{"compound": "CdGeBi2", "space_group": "I-42d, tetragonal", "system": "type: NaFeO2", "method": "the RPA on a second structure type (on r2SCAN's orbitals)", "relative energy of the α-NaFeO2-type form by the RPA [meV per atom]": 3, "absolute RPA energy difference from the α-NaFeO2-type form [meV per atom]": 3}
{"compound": "CsInO2", "space_group": "I-42d", "system": "type: NaFeO2", "method": "the RPA on a second structure type (on r2SCAN's orbitals)", "relative energy of the α-NaFeO2-type form by the RPA [meV per atom]": 30, "absolute RPA energy difference from the α-NaFeO2-type form [meV per atom]": 30}